intermetallic MnFe5Al6 [P4/mmm, no. 123], +3.38% [110]/[001] shear strain | GGA-PBEsol | N(E) within ~0.4 eV of EF 1.081 states/eV per atom | degree of spin polarisation around EF -58.40 % | largest atomic spin magnetic moment 2.084 μB | strain energy per atom 6.271 meV/atom | shear stress 5.022 GPa
CaLaNi4Ge4 [P4/mmm] | GGA-PBEsol | C33 160.8 GPa | C44 36.32 GPa | ν_VRH 0.331 | aggregate compressional wave velocity VP 4.825 km/s | vt (polycrystal) 2.424 km/s | elastic Debye temperature θD 317.9 K
Cu1 I1 Ni2 O6 [R3, no. 146] | HSE (remark: doubtful: the cells may be in different spin or electronic states, so their differences needn't come from the stated change) | net magnetization 0.20 μB per atom
intermetallic Ta4Mo3 [C2/m, no. 12], biaxially strained by -0.5% in the (001) plane | GGA-PBEsol | N(E) within ~0.2 eV of EF 0.684 states/eV per atom | strain energy per atom 1.134 meV/atom | half-trace of the in-plane stress tensor (compression negative) -1.981 GPa